First-principles data

| crystal | symmetry | system | theory | result |
|---|---|---|---|---|
| BeSe | - | 2D slab | vdW-DF-cx | electron affinity 2.8 eV |
| monoclinic GaInS2 | C2/m | - | MACE-MPA-0+D3(BJ) (machine-learned potential) | formation energy from the elements -0.7 eV atom⁻¹ |